First-principles data

a Ga dangling bond (backed by three N) near the interface of SiO2 on the polar faces of GaN, 0.7 Å into the GaN from interface 1, the Ga face, (0001), of GaN against SiO2, total charge 0, reaction: among the atoms of Ga• + H2S, a step that breaks Ga-O, Ga-O and S-H and forms Ga-H and Ga-S; HSE06 (remark: one path at one site in one model; a more direct path may be much lower; the top is that of the reactants' approach, before the bond breaks; more than one step, with one saddle converged; not checked against measurements); transition-state energy, ETS, with the bare neutral dangling bond and H₂S in the gas phase as the energy zero 1.51 eV